{"compound": "CdNa2GeO4", "space_group": "Pmn2_1", "system": "temperature: 300", "method": "Boltzmann equation in PET-MAD, on a structure that the potential relaxed and DFT didn't", "coherence fraction κC/κL at 300 K (MLIP, BTE) [%]": 5, "relative weight of the four-phonon channel in the scattering of phonons that carry heat, from MLIP-based Boltzmann transport at 300 K [%]": 10, "phonon MFP at 50% of cumulative κL at 300 K from the Boltzmann transport equation with an MLIP [nm]": 37.5}
{"compound": "chalcopyrite BeCN2", "method": "rev-vdW-DF2", "calculated direct gap Eg^dir [eV]": 3.89}